Calculated properties

r²SCAN + spin-orbit coupling gives holes in the valence band of Na₂CdSn (P6₃/mmc) (remark: The undoped crystal's own electrons and holes change the coefficient by 10 μV/K or more up to 10²⁰ per cm³ at 300 K, up to 10²⁰ at 600 K and up to 10²⁰ at 900 K, and the second set's often at heavier doping and lower temperature too. Those values, of which some even have their sign reversed, hang on the overlap, and on giving electrons and holes the same relaxation time. r2SCAN can close a real gap. HSE06 gives these bands no gap) a Seebeck coefficient (1e+18 cm⁻³ doping, 900 K) of 4 μV/K, a Seebeck coefficient (1e+19 cm⁻³ doping, 900 K) of 7 μV/K, a Seebeck coefficient (1e+20 cm⁻³ doping, 900 K) of 30 μV/K and a Seebeck coefficient (1e+21 cm⁻³ doping, 900 K) of 71 μV/K. HSE06 + spin-orbit coupling gives conduction electrons in LiLa₂SbO₆ (P2₁/c) a Seebeck coefficient (1e+18 cm⁻³ doping, 900 K) of -608 μV/K, a Seebeck coefficient (1e+19 cm⁻³ doping, 900 K) of -410 μV/K, a Seebeck coefficient (1e+20 cm⁻³ doping, 900 K) of -219 μV/K and a Seebeck coefficient (1e+21 cm⁻³ doping, 900 K) of -77 μV/K. r²SCAN + spin-orbit coupling predicts that conduction electrons in CaGe₄O₉ (C2) has a Seebeck coefficient (1e+18 cm⁻³ doping, 900 K) of -508 μV/K, a Seebeck coefficient (1e+19 cm⁻³ doping, 900 K) of -312 μV/K and a Seebeck coefficient (1e+20 cm⁻³ doping, 900 K) of -136 μV/K. HSE06 + spin-orbit coupling gives holes in SrZnPF (P4/nmm) a Seebeck coefficient (1e+18 cm⁻³ doping, 900 K) of 718 μV/K, a Seebeck coefficient (1e+19 cm⁻³ doping, 900 K) of 520 μV/K, a Seebeck coefficient (1e+20 cm⁻³ doping, 900 K) of 321 μV/K and a Seebeck coefficient (1e+21 cm⁻³ doping, 900 K) of 123 μV/K. HSE06 + spin-orbit coupling predicts that holes in the valence band of AgZnF₃ (R-3c) (remark: The holes are so heavy that they may hop rather than move in bands, which the calculation assumes) has a Seebeck coefficient (1e+18 cm⁻³ doping, 900 K) of 948 μV/K, a Seebeck coefficient (1e+19 cm⁻³ doping, 900 K) of 750 μV/K, a Seebeck coefficient (1e+20 cm⁻³ doping, 900 K) of 551 μV/K and a Seebeck coefficient (1e+21 cm⁻³ doping, 900 K) of 352 μV/K. HSE06 + spin-orbit coupling predicts that holes in the valence band of SrMg₂Sb₂ (P-3m1) has a Seebeck coefficient (1e+18 cm⁻³ doping, 900 K) of 579 μV/K, a Seebeck coefficient (1e+19 cm⁻³ doping, 900 K) of 384 μV/K, a Seebeck coefficient (1e+20 cm⁻³ doping, 900 K) of 198 μV/K and a Seebeck coefficient (1e+21 cm⁻³ doping, 900 K) of 71 μV/K. HSE06 + spin-orbit coupling gives conduction electrons in Li₄SrN₂ (I4₁/amd) a Seebeck coefficient (1e+18 cm⁻³ doping, 900 K) of -489 μV/K, a Seebeck coefficient (1e+19 cm⁻³ doping, 900 K) of -295 μV/K and a Seebeck coefficient (1e+20 cm⁻³ doping, 900 K) of -131 μV/K. HSE06 + spin-orbit coupling predicts that holes in InSn2Br5 (I4/mcm) has a Seebeck coefficient (1e+18 cm⁻³ doping, 900 K) of 746 μV/K, a Seebeck coefficient (1e+19 cm⁻³ doping, 900 K) of 547 μV/K, a Seebeck coefficient (1e+20 cm⁻³ doping, 900 K) of 349 μV/K and a Seebeck coefficient (1e+21 cm⁻³ doping, 900 K) of 151 μV/K.